Calculated properties

* ordered ZnGe₀.₅Si₀.₅N₂ [P2₁, No. 4]: the Wannier-Mott model (on r²SCAN's masses and permittivity) (remark: by the Wannier-Mott model) calculated Eb of the optical-gap exciton 0.10 eV
* LaGaN₂ [Pbca, No. 61]: the Wannier-Mott model (on r²SCAN's masses and permittivity) (remark: by the Wannier-Mott model) calculated Eb of the optical-gap exciton 0.15 eV
* YHSe [P6̄m2, No. 187]: the Wannier-Mott model (on r²SCAN's masses and permittivity) (remark: by the Wannier-Mott model) calculated Eb of the optical-gap exciton 0.03 eV
* 3C-SiC [F4̄3m, No. 216]: the Wannier-Mott model (on r²SCAN's masses and permittivity) (remark: by the Wannier-Mott model) calculated Eb of the optical-gap exciton 0.07 eV
* SrZn₂OTe₂ [R3m, No. 160]: the Wannier-Mott model (on r²SCAN's masses and permittivity) (remark: by the Wannier-Mott model) calculated Eb of the optical-gap exciton 0.04 eV